DFT results

Crystal & Symmetry & Case & Method & Remark & Result \\
\hline
bixbyite In2O3 & Ia-3 & Ti on In's site next to interstitial O, charge 0, spin 1/2, on the In site with 6 O at a mean 2.19 Å, about C1 symmetry, nucleus: Ti with 7 O at 1.85 to 2.23 Å, part of the defect, 1.85 Å from the atom with the most spin & r²SCAN on HSE06 geometries & transition-metal guests' couplings missed their lab check; this charge is never the stable one; much of the isotropic part may be the PAW potential's error; the orbital term is left out, and may be large; in a test radical the isotropic part was over 25% off the all-electron value & A_iso(⁴⁷Ti) 6.43 MHz \\
IGZO & P2/m & oxygen divacancy (v_O–v_O), cation-ordered cell, pair of O sites: 2 Ga + 2 Zn neighbours, average bond length 1.99 Å, and 2 Ga + 2 Zn neighbours, average bond length 1.99 Å, M = 1 μB at charge +1, M = 0 μB at charge 0, metastable structure in charge state +1 & r²SCAN + one-dimensional multiphonon theory with HSE06 coupling & one charge is never the lowest (negative U); other routes probably dominate; depends on where the coupling is taken; such values missed their lab check badly, and real capture can be far faster & direct multiphonon hole capture cross-section at 300 K, charge state 0 9.1e-21 cm² \\
a-SiCN:H with 39 at.% H (modeled as Si36N22C28H54) & - & one triplet O2 molecule, at the saddle point of the hop through one cell's limiting aperture, centered 2.04 Å from the closest atom of the undeformed glass, nearest contact O–H 2.20 Å & r²SCAN+rVV10 & the glass is a bond-switching model; the search can miss sites where the gas takes an electron or reacts & q_Bader(molecule) -0.07 e; fraction of the free-molecule spin retained on the molecule 0.97; separation of the bonded atoms in the molecule 1.229 angstrom; maximum atomic displacement of the glass 0.46 angstrom; distortion energy of the glass matrix 0.10 eV \\
clean Ru(0001) & - & reaction C6H13S* + H2O → HexSH + OH* at a full inhibitor layer of hexanethiol (bound by HexSH → C6H13S* + ½ H2; 5.7 per nm²), supercell area 1.57 nm², p_gas = 10 Pa & transition-state theory on r²SCAN+rVV10 & this method missed its lab check on layers' densities and losses; a higher saddle may lie on the way & Arrhenius activation energy for reaction from the adsorbed state (250 °C) 1.26 eV; lg(A/s⁻¹) for the forward reaction of the adsorbed reactant, T = 250 °C 12.1; log k (base 10, k in s⁻¹) for the surface reaction from the adsorbed state at 250 °C -0.1; log10 of the reverse rate constant in s⁻¹ at 250 °C 11.8; log10 of the reaction probability per impingement at T = 250 °C -21.5 \\
a-InZnO (In:Zn = 1:2) & - & O atom (bonded to 2 In and 2 Zn; 2.97 Å from the defect) at interstitial H (charge +1; as a hydroxyl; nearest metals Zn at 2.5 Å, Zn at 2.5 Å, In at 2.7 Å, In at 2.9 Å and Zn at 3.1 Å) & r2SCAN meta-GGA & such values missed their lab check; a learned potential made the glass; includes a lasting rearrangement of the glass & ¹⁷O quadrupole coupling constant (C_Q) -2.12 MHz; electric field gradient asymmetry parameter 0.23 \\
H on the O sublattice at the 180° domain boundary on (010) in polar orthorhombic HfO2 (Pca2_1, No. 29) & - & Pbca-like wall, tetragonal distortion reversed, polar layers in registry, charge state +1, defect at (0.25, 0.25, 0.25) in the nonpolar parent cell, 4-fold coordinated O site, one defect per 53 Å² of wall area & HSE06 on r²SCAN+rVV10 geometries & not checked against measurements; uncorrected for its images' field, which can attract the wall & Eb to the domain wall (positive if attractive) -0.002 eV; magnitude of the defect energy difference between the two domains 0.000 eV \\
monoclinic ZrO2 & P21/c & vacancy of O next to a vacancy of O, charge +1, spin 1/2, on the O site with 4 Zr at a mean 2.21 Å and the O site with 3 Zr at a mean 2.09 Å, about C1 symmetry, nucleus: Zr with 6 O at 2.03 to 2.26 Å, with the most spin & r²SCAN on HSE06 geometries & hardly checked against measurements for such a metal; the orbital term is left out, and may be large; the isotropic part lacks core polarization; in a test radical the isotropic part was over 25% off the all-electron value & ⁹¹Zr anisotropic hyperfine coupling constant b (A∥ = a + 2b) -12.6 MHz \\
a-InZnO (In:Zn = 1:1) & - & In atom (bonded to 5 O; 3.51 Å from the defect) at interstitial H (charge -1; as H on metal; nearest metals Zn at 1.7 Å, Zn at 1.8 Å, In at 2.2 Å, Zn at 3.3 Å and Zn at 3.3 Å) & r2SCAN meta-GGA & such values missed their lab check, which had only other elements; a learned potential made the glass; usually not the lowest form at this charge; includes a lasting rearrangement of the glass & ¹¹⁵In C_Q 138 MHz; electric field gradient asymmetry parameter 0.70 \\
Mo((CH3)3CN)2(N(CH3)2)2 adsorbed on Mo(110) precovered with 4.6 NH per nm² & - & surface cell area 1.75 nm² & r²SCAN+rVV10//rev-vdW-DF2 & the same calculation in rev-vdW-DF2 missed its lab check on clean surfaces & adsorption energy, with more negative values meaning stronger binding -3.97 eV; change in adsorbate binding energy from the clean surface (positive = weakened, negative = strengthened) 1.30 eV \\
Si(110) surface with each topmost Si atom capped by one hydrogen atom & - & BCl3 adsorbed, 1.25 nm² supercell & r²SCAN+rVV10 & - & change in the cell's dipole moment on adsorption (positive if its positive end points outward) -0.01 e Å; zero-point energy correction to the adsorption energy 0.01 eV; harmonic entropy change of adsorption, ΔS_ads(250 °C, 1 bar) -138 J/(mol K) \\
vacancy at a Se site in free-standing monolayer puckered SnSe & - & - & r²SCAN+rVV10 with spin–orbit coupling & such values missed their lab check & donor level (+/0) above Ev 0.31 eV; donor level (+/0) below Ec 0.99 eV; (+1/0) transition level referenced to vacuum -4.34 eV \\
reaction W(CO)4(NH3)(g) + e⁻ → W(CO)3(NH3)⁻(g) + CO(g) & - & - & PBE0-D3(BJ)//ωB97X-D3(BJ) & not checked against measurements & thermochemical threshold at 0 K 0.91 eV \\
reaction SiH3SiHSiH3* → SiH3SiH* + SiH3* on Mo/Si-terminated tetragonal MoSi2(110) & - & - & harmonic transition-state theory on optB88-vdW//rev-vdW-DF2 & the same calculation in rev-vdW-DF2 missed its lab check on barriers & log10 of the reverse rate constant in s⁻¹ at 300 °C, per site at unit coverages 8.9 \\
gaseous IrOI2⁻ & - & triplet, anion of: diiodooxoiridium & PBE0-D3(BJ)//ωB97X-D3(BJ) & the singlet is spin-contaminated, so the true gap is probably about twice this & singlet–triplet electronic energy gap (ES − ET) 0.25 eV \\
the gas-phase dissociative electron attachment e⁻ + Ge(OH)(OiPr) → Ge(OiPr) + OH⁻ & - & - & ωB97M-V//ωB97X-D3(BJ) & not checked against measurements & thermochemical threshold at 0 K 2.80 eV \\
gas-phase reaction [B(SMe)3]2 → 2 B(SMe)3 & - & - & CCSD(T)//PBE0-D3(BJ) & not checked against measurements; the dimer is a loose pair & ΔH_diss(298 K) 33.1 kJ mol⁻¹ \\